DFT results

Compound & Symmetry & Method & Result \\
\hline
GaGeAsSe & P3m1 & r2SCAN+rVV10 & Ga-site Vzz -7.03 ×10²¹ V/m²; EFG asymmetry parameter η at the Ga site 0.00; Ga quadrupolar coupling magnitude 29.1 MHz; frequency of the uppermost Ga NQR line 14.5 MHz; Ge-site Vzz -4.66 ×10²¹ V/m²; EFG asymmetry parameter η at the Ge site 0.00 \\
Y3In3ZrSe8 & R-3m & r2SCAN+rVV10 & Zr-site Vzz -1.05 ×10²¹ V/m²; EFG asymmetry parameter η at the Zr site 0.00; Zr quadrupolar coupling magnitude 4.45 MHz; frequency of the uppermost Zr NQR line 1.33 MHz \\